MgZn3S4 in Pmc21 was studied in DFT (r2SCAN), where its density equals 3.42 g/cm³, its energy above competing phases equals 178 meV/atom and its cohesive energy equals 3.22 eV/atom. CuSeS3 in P2_1, #4 was studied in r2SCAN+rVV10, where its density equals 3.78 g/cm³, its energy above competing phases equals 32 meV/atom, its cohesive energy equals 3.31 eV/atom and its states at Fermi level equals 0.32 per eV per atom. Within r2SCAN+rVV10, Ru2AgP3 in Cmc2_1, #36 is found to have a density of 7.55 g/cm³, an energy above competing phases of 70 meV/atom, a cohesive energy of 5.03 eV/atom and a states at Fermi level of 0.21 per eV per atom. Within DFT (r2SCAN), SrYO2 in Pca21 is found to have a density of 4.08 g/cm³, a cohesive energy of 6.00 eV/atom and a states at Fermi level of 0.114 per eV per atom. Within DFT (r2SCAN), Lu2RuO6 in P321, #150 is found to have a density of 7.94 g/cm³, an energy above competing phases of 47 meV/atom, a cohesive energy of 6.10 eV/atom and a states at Fermi level of 0.41 per eV per atom. Within DFT (r2SCAN), TaOsSi in Pnma, #62 is found to have a density of 14.95 g/cm³, an energy above competing phases of -124 meV/atom, a cohesive energy of 7.52 eV/atom and a states at Fermi level of 0.57 per eV per atom. Cr2Sn in P4/nmm, #129 was studied in r2SCAN+rVV10, where its density equals 7.03 g/cm³, its cohesive energy equals 3.50 eV/atom and its states at Fermi level equals 0.474 per eV per atom. FeAu4 in C2/m, #12 was studied in DFT (r2SCAN), where its density equals 16.70 g/cm³, its cohesive energy equals 3.60 eV/atom and its states at Fermi level equals 0.466 per eV per atom. Sr7Ga4HfTa4O24 in R3, #146 was studied in DFT (r2SCAN), where its density equals 7.22 g/cm³, its energy above competing phases equals 46 meV/atom and its cohesive energy equals 6.26 eV/atom. AgIn2SbTe2 in I-4m2, #119 was studied in r2SCAN+rVV10, where its density equals 5.84 g/cm³, its energy above competing phases equals 17 meV/atom and its cohesive energy equals 2.99 eV/atom. TiCrGe in P-62m, #189 was studied in DFT (r2SCAN), where its density equals 6.34 g/cm³, its energy above competing phases equals 8 meV/atom, its cohesive energy equals 4.46 eV/atom and its states at Fermi level equals 0.42 per eV per atom. Within r2SCAN+U, Cu2NiF8 in Pbcn, #60 is found to have a density of 4.79 g/cm³ and an energy above competing phases of 31 meV/atom.